Simulation summary

| formula | space group | system | method | remark | result |
|---|---|---|---|---|---|
| orthorhombic Ba2SiO4 | Pnma | interstitial O | r2SCAN with HSE06 band edges | further charges may be stable | unpaired electrons (charge +1) 1; unpaired electrons (charge 0) 0.00; unpaired electrons (charge -2) 0.00 |
| BaGa2Ge2O8 | P21/c | Al on Ge's site, site 4e at 0.06 0.08 0.74 | r2SCAN with HSE06 band edges | further charges may be stable | emission width at 300 K (electron capture at charge 0) 0.71 eV |